## NaLiGeO3 (space group C2/m)
HSE06 results
calculated bandgap: 5.83 eV

## GdNi3IrB (space group P6/mmm)
r2SCAN results
calculated bandgap: 0.00 eV